DFT results

Q: What does r2SCAN+SOC give for the (1 0 0) LaAg<sub>4</sub>Al<sub>2</sub> surface (#139) (film thickness 3.5 Å) (remark: doubtful)?
A: The N(E) within ~0.2 eV of E<sub>F</sub> is 0.547 states/eV per atom.

Q: What does optB88-vdW give for a (10-10)-oriented film of Zr<sub>3</sub>CoNi<sub>2</sub>Al<sub>3</sub> (thickness: approx. 12 Å, indexing: ordered cell, substitution: Pd for outermost Ni)?
A: The N(E) within ~0.2 eV of E<sub>F</sub> is 0.784 states/eV per atom.

Q: What does HSE03 give for the (100) surface of YNiCuSi2 (I-4m2) (11.8 Å film)?
A: The N(E) within ~0.2 eV of E<sub>F</sub> is 0.423 states/eV per atom.

Task: estimate the r2SCAN result for the (1 0 0) neptunium surface (#129) (film thickness 11.4 Å).
Answer: N(E) within ~0.2 eV of E<sub>F</sub> 2.435 states/eV per atom

Task: estimate the r2SCAN result for the (0 1 0) Pd<sub>4</sub>Au<sub>3</sub>Sn<sub>2</sub> surface (#12) (film thickness 6.2 Å) (remark: doubtful).
Answer: N(E) within ~0.2 eV of E<sub>F</sub> 0.333 states/eV per atom

Task: estimate the PBEsol result for the (1 0 1) NbSiSb surface (#129) (film thickness 6.6 Å).
Answer: N(E) within ~0.2 eV of E<sub>F</sub> 0.822 states/eV per atom

Task: estimate the r2SCAN+SOC result for the (1 1 0) Mg<sub>2</sub>PdAu<sub>8</sub> surface (#12) (film thickness 11.6 Å).
Answer: N(E) within ~0.2 eV of E<sub>F</sub> 0.298 states/eV per atom

Q: What does r2SCAN give for the (0 1 0) La<sub>3</sub>Pt<sub>3</sub>P<sub>2</sub> surface (#63) (film thickness 11.0 Å)?
A: The N(E) within ~0.2 eV of E<sub>F</sub> is 0.452 states/eV per atom.

Task: estimate the r2SCAN result for a (010)-oriented film of La<sub>2</sub>AgSi (thickness: approx. 9 Å, indexing: ordered cell, substitution: Li for outermost Ag).
Answer: N(E) within ~0.2 eV of E<sub>F</sub> 0.890 states/eV per atom

Task: estimate the HSE06 result for NaBa<sub>2</sub>RuO<sub>6</sub> (#225) (remark: doubtful: the run may have ended in a false, metastable or unconverged electronic or spin state).
Answer: N(E) within ~0.2 eV of E<sub>F</sub> 0.341 states/eV per atom and degree of spin polarisation around E<sub>F</sub> 100 %

Task: estimate the PBEsol result for the (11-20) platinum monoboride surface (#164) (film thickness 9.2 Å).
Answer: N(E) within ~0.2 eV of E<sub>F</sub> 0.270 states/eV per atom

Q: What does SG4 give for a (100)-oriented film of Au<sub>2</sub>Ag<sub>3</sub> (~10 Å thick) (remark: doubtful)?
A: The N(E) within ~0.2 eV of E<sub>F</sub> is 0.273 states/eV per atom.

Task: estimate the LDA result for the (0 0 1) Ca<sub>5</sub>Pd<sub>2</sub> surface (#15) (film thickness 3.8 Å).
Answer: N(E) within ~0.2 eV of E<sub>F</sub> 0.546 states/eV per atom

Task: estimate the MVS result for the (1 1 0) Sc<sub>5</sub>CN<sub>4</sub> surface (#87) (film thickness 10.1 Å).
Answer: N(E) within ~0.2 eV of E<sub>F</sub> 0.292 states/eV per atom

Q: What does PBEsol give for a (100)-oriented film of MgScZr (approx. thickness 8 Å, Cd instead of the outermost Mg)?
A: The N(E) within ~0.2 eV of E<sub>F</sub> is 1.052 states/eV per atom.

Task: estimate the PBEsol result for the (001) surface of Ti5MnIr6 (P2/m) (19.8 Å film) (remark: not the ground state).
Answer: N(E) within ~0.2 eV of E<sub>F</sub> 0.696 states/eV per atom, degree of spin polarisation around E<sub>F</sub> -12.22 % and max. atomic spin moment m<sub>s</sub> 3.297 Bohr magnetons